Simulation summary

Formula; Space group; System; Functional; Remark; Result
YAl3N4; Cm; Sr on Al's site, an ordered alloy, on the 2a site with 4 N neighbours at a mean 1.96 Å; DD-RSH-CAM; "a lower state may be missing; this method missed its lab check"; "transition level ε(+/0) measured from the VBM 0.74 eV; transition level ε(+/0) measured down from the CBM 3.52 eV; transition level ε(0/-) measured from the VBM 1.04 eV; transition level ε(0/-) measured down from the CBM 3.22 eV"
hafnium zirconate; Cmmm; Ce(Hf) center; DD-RSH-CAM; "less sure for a partly filled d or f shell; not checked against measurements"; "transition level ε(0/-) measured from the VBM 4.16 eV; transition level ε(0/-) measured down from the CBM 2.36 eV"
baddeleyite (zirconium(IV) oxide); -; Mn(Zr) center, net spin 4 μB at charge -1 and 5 μB at charge -2; HISS; this method missed its lab check; "transition level ε(-/2-) measured from the VBM 3.10 eV; transition level ε(-/2-) measured down from the CBM 3.04 eV"
2H-molybdenum(IV) selenide; -; Mn(Mo) center; HSE06; "less sure for a partly filled d or f shell; a charge may not be stable; this method missed its lab check"; "transition level ε(-/3-) measured from the VBM 1.15 eV; transition level ε(-/3-) measured down from the CBM 0.26 eV"
WSe₂ (2H, freestanding monolayer, 2% biaxial compression) with Ti in place of one W atom; -; -; rev-vdW-DF2; such values missed their lab check; "transition level ε(-/2-) measured from the VBM 1.42 eV; transition level ε(-/2-) measured down from the CBM 0.13 eV; Fermi-level position of the -1/-2 charge-state transition, with the vacuum level as zero -3.82 eV"
c-boron monophosphide; -; Ir(B) center; G₀W₀@r²SCAN + r²SCAN relaxation energies; "spin-orbit coupling matters here, and is left out; less sure for a partly filled d or f shell; a charge may not be stable; not converged with the cell's size; not checked against measurements"; transition level ε(0/-) measured from the VBM 1.90 eV
zinc-blende ZnS; F-43m; interstitial P; r²SCAN with HSE06 band edges; "a lower state may be missing; the host's gap may be too narrow"; "transition level ε(+/0) measured from the VBM 1.39 eV; transition level ε(+/0) measured down from the CBM 1.98 eV; transition level ε(0/-) measured from the VBM 2.10 eV; transition level ε(0/-) measured down from the CBM 1.28 eV"
wurtzite aluminium nitride; -; Os(Al) center, net spin 0 μB at charge +1 and 1 μB at charge 0; r2SCAN; this method missed its lab check; "transition level ε(+/0) measured from the VBM 2.69 eV; transition level ε(+/0) measured down from the CBM 2.21 eV"
corundum (aluminum(III) oxide); -; B(O) center; G₀W₀@r²SCAN + r²SCAN relaxation energies; "an unsure finite-size correction; a charge may not be stable; the host's gap may be too narrow; not converged with the cell's size; not checked against measurements"; "transition level ε(5+/4+) measured from the VBM 3.12 eV; transition level ε(4+/3+) measured from the VBM 2.88 eV"
monoclinic HfO2; P21/c; W on Hf's site next to a vacancy of Hf, net spin 0 μB at charge 0 and 1 μB at charge -1; DD-r²SCAN; one charge is never the lowest (negative U); "transition level ε(0/-) measured from the VBM 1.69 eV; transition level ε(0/-) measured down from the CBM 4.89 eV"
amorphous SiOₓ (x = 1.5) containing one interstitial Co atom; -; mean over cells' lowest sites; DD-PBE0 on r²SCAN geometries; "not checked against measurements; the glass is a bond-switching model; this method may prefer other sites"; "transition level ε(2+/+) measured from the VBM 1.46 eV; transition level ε(+/0) measured from the VBM 2.80 eV"
AlGaSb₂; P-4m2; Rh(Al) center, an ordered alloy; DD-RSH-CAM; "spin-orbit coupling matters here, and is left out; less sure for a partly filled d or f shell; a lower state may be missing"; "transition level ε(+/0) measured from the VBM 0.25 eV; transition level ε(+/0) measured down from the CBM 0.91 eV; transition level ε(0/-) measured from the VBM 0.51 eV; transition level ε(0/-) measured down from the CBM 0.65 eV"
Al₇BN₈; Cm; Wᵢ center, an ordered alloy; DD-RSH-CAM; "a lower state may be missing; spin-orbit coupling matters here, and is left out; less sure for a partly filled d or f shell; a charge may not be stable; the carriers may be the host's own; this method missed its lab check"; "transition level ε(-/2-) measured from the VBM 5.17 eV; transition level ε(-/2-) measured down from the CBM 0.72 eV"
C; Fd-3m; Sn on C's site next to interstitial H, in its lowest form at each charge; HSE06; the pair may not be bound; "transition level ε(0/-) measured from the VBM 3.79 eV; ∂(ε(0/-1) − E_VBM)/∂P 3 meV/GPa; pressure dependence of the (0/-1) level depth below E_C, d(E_C − E_T)/dP 3 meV/GPa"
4H-carborundum; -; Hᵢ-As(Si), on the quasi-cubic site of Si, net spin 1 μB at charge +1 and 0 μB at charge 0, in a metastable form at charge +1; HSE06; one charge is never the lowest (negative U); "transition level ε(+/0) measured from the VBM 0.64 eV; transition level ε(+/0) measured down from the CBM 2.50 eV"
rhombohedral LaAlO3; R-3c; Cu on Al's site, net spin 0 μB at charge +2 and 1 μB at charge +1; HISS; "the spin is unsure; this method missed its lab check"; "transition level ε(2+/+) measured from the VBM 0.33 eV; transition level ε(2+/+) measured down from the CBM 5.83 eV"
diamond cubic elemental silicon; -; Niᵢ-In(Si), net spin 0 μB at charge +1 and 1 μB at charge 0; r2SCAN; this method missed its lab check; "transition level ε(+/0) measured from the VBM 0.05 eV; transition level ε(+/0) measured down from the CBM 0.72 eV"
molybdite (molybdic anhydride); -; B(Mo) center; HSE06; the host's gap is unsure; "transition level ε(2+/+) measured from the VBM 0.62 eV; transition level ε(2+/+) measured down from the CBM 2.90 eV; transition level ε(+/0) measured from the VBM 2.28 eV; transition level ε(+/0) measured down from the CBM 1.24 eV; transition level ε(0/-) measured from the VBM 2.78 eV; transition level ε(0/-) measured down from the CBM 0.74 eV"
an extra Ni atom in hydrogenated amorphous silicon carbide (SiC:H) with 42% H; -; mean over cells' lowest sites; PBEsol on r²SCAN geometries; "not checked against measurements; the glass is a bond-switching model"; transition level ε(0/-) measured from the VBM 2.06 eV
HfSiO4; I41/amd; Ni on Hf's site; DD-RSH-CAM; "less sure for a partly filled d or f shell; this method missed its lab check"; "transition level ε(2+/+) measured from the VBM 1.23 eV; transition level ε(2+/+) measured down from the CBM 7.66 eV; transition level ε(+/-) measured from the VBM 2.09 eV; transition level ε(+/-) measured down from the CBM 6.80 eV; transition level ε(-/2-) measured from the VBM 2.30 eV; transition level ε(-/2-) measured down from the CBM 6.59 eV"
Al₇GaN₈; Cm; Na(Ga) center, an ordered alloy; DD-RSH-CAM; -; "transition level ε(+/0) measured from the VBM 1.51 eV; transition level ε(+/0) measured down from the CBM 4.48 eV; transition level ε(0/-) measured from the VBM 2.01 eV; transition level ε(0/-) measured down from the CBM 3.98 eV"
3C-gallium monophosphide; -; Os(Ga) center, net spin 0 μB at charge +1 and 1 μB at charge 0; r2SCAN; this method missed its lab check; "transition level ε(+/0) measured from the VBM 0.78 eV; transition level ε(+/0) measured down from the CBM 1.07 eV"
rocksalt lead monoselenide; -; Oᵢ center; HSE06; "a lower state may be missing; spin-orbit coupling matters here, and is left out; this method missed its lab check"; "transition level ε(0/2-) measured from the VBM 0.24 eV; transition level ε(0/2-) measured down from the CBM 0.48 eV"
indium gallium zinc oxide; P2/m; Fᵢ-W(In), with its cations ordered, on the In site with 6 O neighbours at a mean 2.19 Å, net spin 0 μB at charge +2 and 1 μB at charge +1, in a metastable form at charge +1; DD-r²SCAN; -; "transition level ε(2+/+) measured from the VBM 2.79 eV; transition level ε(2+/+) measured down from the CBM 1.29 eV"